DFT results

LuTaO4 (space group Pc)
functional: DFT-PBEsol
shortest distance between tantalum and a neighbouring atom: 1.902 angstrom